Calculated properties

[HSE06 hybrid DFT] Ba3ZnON2 [P4/mmm, No. 123]: computed minimum vertical gap between the valence and conduction bands = 1.25 eV, computed band gap in the presence of spin-orbit coupling = 1.15 eV
[HSE06 hybrid DFT] SrZrTeO6 [P312, No. 149]: computed minimum vertical gap between the valence and conduction bands = 4.64 eV
[HSE06 hybrid DFT] In6MoO12 [R-3]: computed minimum vertical gap between the valence and conduction bands = 3.72 eV
[HSE06 hybrid DFT] CdAl4As4S [R3m, No. 160]: computed minimum vertical gap between the valence and conduction bands = 2.42 eV, computed band gap in the presence of spin-orbit coupling = 2.14 eV
[r²SCAN+rVV10] Sr2AuP [P2_1/m, No. 11]: computed minimum vertical gap between the valence and conduction bands = 0.99 eV
[HSE06 hybrid DFT] HgP2 [P6_3/mmc, No. 194]: computed minimum vertical gap between the valence and conduction bands = 0.58 eV
[HSE06 hybrid DFT] LaSiBO5 [P31]: computed minimum vertical gap between the valence and conduction bands = 7.18 eV
[HSE06 hybrid DFT] pyrite-type MgSe2: computed minimum vertical gap between the valence and conduction bands = 2.83 eV
[HSE06 hybrid DFT] SrV2O5 [Pmmn]: computed minimum vertical gap between the valence and conduction bands = 3.33 eV, computed band gap in the presence of spin-orbit coupling = 3.27 eV
[r²SCAN+U] CaSn(BO3)2 [R-3, No. 148]: computed minimum vertical gap between the valence and conduction bands = 5.10 eV, computed band gap in the presence of spin-orbit coupling = 4.73 eV
[HSE06 hybrid DFT] RbBa2Ta3O10 [P4/mmm, No. 123]: computed minimum vertical gap between the valence and conduction bands = 3.78 eV
[r²SCANh] SrMg8Hg3S12 [P1]: computed minimum vertical gap between the valence and conduction bands = 2.92 eV, computed band gap in the presence of spin-orbit coupling = 2.92 eV, theoretical density = 3.62 g cm⁻³, energy relative to competing phases = 73 meV atom⁻¹